Rh(cod)Cp adsorbed on Rh(111) precovered with 7.6 O per nm², 1.57 nm² cell, cod: 1,5-cyclooctadiene
functional: r²SCAN+rVV10//rev-vdW-DF2
remark: the same calculation in rev-vdW-DF2 missed its lab check on clean surfaces; the layer has a lower arrangement that the search missed; the search may have missed a lower arrangement of the layer; the slab's lower magnetic state isn't used
formation energy (against Rh(cod)Cp(g)): -1.67 eV
change in adsorption energy from the clean surface (positive if weaker): 0.25 eV

reaction Sc(Me-amd)Cp2* → Sc(Me-amd)(Cp)* + (Cp)* on Al/Sc-terminated Al3Sc(111) precovered with 2.5 CH3CH(CH2)CH3 per nm², 2.03 nm² cell, Me-amd: N,N'-dimethylacetamidinate
functional: optB88-vdW//rev-vdW-DF2
remark: the same calculation in rev-vdW-DF2 missed its lab check on clean surfaces' barriers; the barrier may be far too high, as the path may not begin at the reactant's lowest pose; the barrier may be far too high, as the top wasn't joined to the reactant; no saddle, as the path falls straight to the products
energy of the proposed path's top above the adsorbed reactant: 1.32 eV

a-InGaZnO (In:Ga:Zn = 4:2:3), Zn atom (bonded to 4 O; 3.61 Å from the defect) at an O vacancy (charge +2; the missing O was bonded to 2 In, 1 Ga and 1 Zn; nearest metals In at 2.1 Å, Zn at 2.3 Å, Ga at 2.5 Å, In at 2.7 Å and In at 3.4 Å)
functional: LAK on r²SCAN geometries
remark: such values missed their lab check; a learned potential made the glass
quadrupole coupling C_Q of ⁶⁷Zn: 28.8 MHz

bare θ-TaN(0001), ending in Ta, ordered monolayer of the phosphonic acid C4H11O3P (R-PO(OH)2 → RPO3H* + ½ H2, R = butyl), 3.36 molecules per nm², 1 per cell
functional: BEEF-vdW on rev-vdW-DF2 geometries
remark: not checked against measurements
work function of the uncoated surface: 5.25 eV

molybdenite (MoS$_{2}$) [P6$_{3}$/mmc, #194], carbon substituting for sulfur next to rhenium substituting for molybdenum (C$_\text{S}$–Re$_\text{Mo}$), 2H polytype, at the measured lattice, charge -1, Cs symmetry, local vibrational mode: the highest of 3, mainly a stretch of Re-C
functional: r²SCAN
isotope shift of the harmonic wavenumber (¹³C in place of ¹²C at the defect's C): -23.5 cm-1

theta-Al$_{2}$O$_{3}$, fluorine substituting for oxygen (F$_\text{O}$), on the O site with 3 Al neighbours at a mean 1.79 Å, net spin 0 μB at charge +1 and 1 μB at charge 0, in a metastable form at charge +1
functional: r²SCAN
remark: one charge is never the lowest (negative U); from an extrapolated curve; such values missed their lab check
relaxation energy (charge 0, from the geometry of charge +1): 2.23 eV
Huang Rhys factor (charge 0, from the geometry of charge +1): 38

amorphous In-Zn-O with In:Zn = 1:1, metal with the most spin at an O vacancy holding one H (charge 0; with one electron trapped on metals)
functional: LAK on r²SCAN geometries
remark: not checked against measurements; a learned potential made the glass; the isotropic part lacks core polarization; such forms are almost never the stable ones; most sites may ionize in a larger cell; some sites have a separate and much higher structure than the next lower charge's
isotropic ¹¹⁵In hyperfine coupling (mean over 5 sites where that is In): 3618 MHz
isotropic ¹¹⁵In hyperfine coupling (lowest of 5 sites where that is In): 1907 MHz
isotropic ¹¹⁵In hyperfine coupling (highest of 5 sites where that is In): 7878 MHz
scatter (1σ) of the isotropic ¹¹⁵In hyperfine coupling (over 5 sites where that is In): 2421 MHz

hydroxylated monoclinic ZrO$_{2}$ (-111) with terminal OH, bridging OH and H$_{2}$O densities of 2.3, 2.3 and 2.3 nm⁻² respectively, reaction O-H* + AlMe2(OiPr) → O-AlMe(OiPr)* + CH4 (first ligand exchange), 1.33 nm² cell
functional: RPBE//r²SCAN+rVV10
remark: r2SCAN+rVV10 missed its lab check on barriers; other bonds change too
activation barrier (from the adsorbed state): 0.69 eV